Calculated properties

Measurements on Be2Hf (P6/mmm) find a density of 8.322 g/cm³ (X-ray density) and a = 3.783, c = 3.163 Å (AlB2 type, X-ray diffraction). Be$_{2}$Hf in P6/mmm was studied in r2SCAN meta-GGA, where its mass density equals 8.327 g/cc, its mean nearest-neighbour distance equals 2.352 Å, its a-axis lattice constant equals 3.775 Å, its c-axis lattice parameter equals 3.176 Å and its average Be-site bond length (11 nearest neighbors) equals 2.643 Å. AsIn$_{6}$NP$_{4}$ in P3m1 was studied in r2SCAN meta-GGA, where its cell volume per atom equals 24.4 Å³ per atom.